Simulation summary

When the (001) surface plane of iron platinum antimonide (FePtSb6) (C2/m, no. 12) (NM calculation) is calculated with r²SCAN (remark: may be polar), the γ_surf is 0.9 J/m².